Crystal, Symmetry, Theory, Bulk modulus B [GPa], measured
Pb, Fm-3m, HSE, 45, "bulk modulus = 44.7 GPa (cubic, 300 K)"